{"compound": "first intermediate in Si–Ge bond rupture by aqueous OH⁻ attack on a SiH2(GeH3)–GeH3 cluster representing SiGe", "system": "4 further explicit waters, etchant at 1 mol/L, associative path; at this point: adduct", "method": "B3LYP-D4/C-PCM", "Si-Ge distance (bond to the leaving group) [Å]": 2.674, "Si-O distance (new bond) [Å]": 1.820, "angle between the new bond and the bond to the leaving group [degrees]": 175}